Computed values

We ran r2SCAN on SrPtIn4 (Pmma) and found that its D(E$_{F}$) is 0.35 per eV per atom.

When BaAgAl$_{2}$ (R$\bar{3}$m) is calculated with r2SCAN, the D(E$_{F}$) is 0.43 per eV per atom.

When SrPt4Si12 (Im-3) is calculated with r2SCAN, the D(E$_{F}$) is 0.52 per eV per atom.

When Mg$_{5}$PdSn (P4/mmm) is calculated with r2SCAN, the D(E$_{F}$) is 0.30 per eV per atom.